Computed values

HISS gives Mg5Rh4In(110) in P4/mmm (4.4 Å film) a work function Φ of 3.9 eV. r2SCAN gives Y2Ir3Ga(10-10) in P63/mmc (14.2 Å film) a work function Φ of 3.5 eV. r2SCAN+SOC gives MgTi2Pt2(101) in P4/mbm (9.6 Å film) a work function Φ of 3.7 eV. r2SCAN gives a slab cut parallel to the (110) plane of Ti2TaIr (about 9 Å thick, with Rh for the outermost Ir) a work function Φ of 4.4 eV.